Calculated properties

(cyclopentadienyl)indium adsorbed on a full inhibitor layer of (dimethylamino)trimethylsilane (bound by SiMe3(NMe2) + H* → SiC3H9* + C2H7N; 2.7 per nm²) on a-Al2O3 (7.2 OH/nm²) (1.11 nm² supercell, gas pressure 10 Pa) was studied in transition-state theory on ωB97M-V//r2SCAN+rVV10 (remark: not checked against measurements; one patch of a glass that a learned potential made; the slab has a lower form; with estimated vibrations), where its log10(θ) at adsorption-desorption equilibrium for the intact molecule, 250 °C, reactions ignored equals -5.8.
Within transition-state theory on rev-vdW-DF2//r2SCAN+rVV10, the reaction Ru(EtCp)(NC4H4) → C11H12NRu* + H* (by C-H scission; Ru(EtCp)(NC4H4) = (ethylcyclopentadienyl)(pyrrolyl)ruthenium) at a full inhibitor layer of aniline (bound by aniline → C6H6N* + ½ H2; 5.4 per nm²), less one molecule per cell, on clean Cu(111) surface (1.48 nm² supercell, gas pressure 10 Pa) (remark: not checked against measurements; the top may be a constrained point on the way into the layer; with estimated vibrations) is found to have an Arrhenius activation energy for reaction from the adsorbed state (250 °C) of 2.32 eV, a log10 of the rate constant from the adsorbed state in s⁻¹ at 250 °C of -8.7, a common logarithm of the rate coefficient for the reverse process (per second) at 250 °C of 8.2 and a log10 of the probability of reaction per gas-surface collision at 250 °C of -22.6.